An O atom (bonded to 2 In and 1 Ga; 3.70 Å from the defect) at an O vacancy holding two H (charge +2; as one H on metal and a hydroxyl; the missing O was bonded to 3 Ga; nearest metals Ga at 1.6 Å, Ga at 2.1 Å, Ga at 2.7 Å, Ga at 2.9 Å and In at 3.4 Å) in a-InGaZnO4 model prepared by cooling at 3 K/ps was studied in r2SCAN (remark: such values missed their lab check; a learned potential made the glass; includes a lasting rearrangement of the glass), where its C_Q(¹⁷O) equals 4.43 MHz and its quadrupolar asymmetry parameter η_Q equals 0.20.